{"compound": "reaction RhCp(CO)2* → Rh(cyclo[CCHCHCHCH])(CO)2* + H* on Si-terminated MnP-type RhSi(011) (axes b < a < c)", "method": "harmonic transition-state theory on rev-vdW-DF2", "remark": "this method missed its lab check on barriers; an adsorbate's ring lies on the surface, and has nearly left its metal", "log10 kb (s⁻¹ per site, unit coverages) at 300 °C": -2.9}
{"compound": "the reaction SiH2I2* → SiH2I* + I* on Si-terminated tetragonal MoSi2(112) precovered with 8.1 Cl per nm²", "system": "1.24 nm² cell", "method": "harmonic transition-state theory on r²SCAN+rVV10//rev-vdW-DF2", "remark": "the same calculation in rev-vdW-DF2 missed its lab check on clean surfaces' barriers; the surface itself rearranges; the layer rearranges into a higher form than its reference, and a lower one may exist; the layer rearranges into a lower form than its reference; the layer has a lower arrangement that the search missed; may include a further rebuilding of the surface; the barrier may be too low, as DFT didn't follow the whole path", "log10 kb (s⁻¹ per site, unit coverages) at 300 °C": 2.1}
{"compound": "the reaction Si3H8* + F* → SiH3SiH2SiH2* + HF* on Si-terminated ZrSi2(021) (axes c < a < b)", "method": "harmonic transition-state theory on optB88-vdW//rev-vdW-DF2", "remark": "the same calculation in rev-vdW-DF2 missed its lab check on barriers; the path may rise further; a lower path, on which other bonds change too, may exist; only an estimate, as no saddle converged", "log10 kb (s⁻¹ per site, unit coverages) at 300 °C": 8.4}
{"compound": "reaction Co(cyclo[C(CHCH3)CHCHCHCH])* → Co* + cyclo[C(CHCH3)CHCHCHCH]* on Co/Si-terminated CoSi2(110)", "method": "harmonic transition-state theory on RPBE//rev-vdW-DF2", "log10 kb (s⁻¹ per site, unit coverages) at 300 °C": 7.6}